- WMo2S6, two-dimensional (2D) nanosheet: GGA-PBEsol ΔEf -1.0 eV atom⁻¹
- Pb4SnS5 in Immm, #71, (010)-oriented surface, 5.8 Å film: r2SCAN meta-GGA ionization potential (IP) 4.4 eV
- Ge2Si3 in R3m, #160, neutral Si_Ge center (site 1 of 4), 40-atom cell: GGA-PBE avg. 1NN radial relaxation around the defect (+ outward, − inward) -0.039 Å, largest displacement of a host atom 0.047 Å
- CuPt-ordered GaAlAs2 in R3m, #160, (11-20)-oriented surface, 8.1 Å film: DFT-LDA electron affinity χ 4.3 eV
- t-zirconium dioxide, (100)-oriented surface, 9.1 Å film: HSE06 hybrid DFT computed direct gap Eg,dir 4.508 eV [observed: ZrO2 (tetragonal, P42/nmc): smallest direct gap = 5.87 eV (film, nanostructure, 5 nm layers in Al2O3 nanolaminate, Al2O3 absorption subtracted, optical transmission and reflection)]
- 4H-silicon carbide, neutral v_C center (site 2 of 2), 72-atom cell: GGA-PBEsol (remark: doubtful: the moment doesn't fit the electron count, so bands are partly filled on this k-mesh) computed widest band gap in the vicinity of the Fermi level 1.262 eV, computed HOMO-LUMO gap 0.000 eV [observed: undoped SiC (4H, P63mc): band gap = 3.25 eV (300 K)]
- TiSn2Si3O12 in P2, #3: r2SCAN+rVV10 (remark: doubtful) orientationally averaged effective hole mass (harmonic average) 2.937 m₀
- GeSi7 in Cmm2, (010) surface, 4.7 Å film, hydrogen-capped: GGA-PBE surface energy γ relative to the bulk crystal and gas-phase H2 0.419 J/m^2